DFT results

Within r2SCAN+rVV10, bis(2,4-dimethylpentadienyl)ruthenium adsorbed on bare Cu(111) (1.48 nm² cell) is found to have a dipole moment change per cell upon adsorption (positive end outward = positive) of 0.85 e Å, a change in work function upon adsorption of -1.04 eV, a ΔZPE for adsorption of -0.05 eV and a harmonic adsorption entropy at 250 °C and 1 bar of -177 J/(mol K). Within r2SCAN+rVV10, tricarbonyl(2,3-dimethylbutadiene)ruthenium adsorbed on TiN(111) capped by 1 ML O in the next-layer N positions, with one in three O bearing H (0.93 nm² supercell) is found to have a dipole moment change per cell upon adsorption (positive end outward = positive) of -0.39 e Å, a change in work function upon adsorption of 0.77 eV and a ΔZPE for adsorption of 0.02 eV.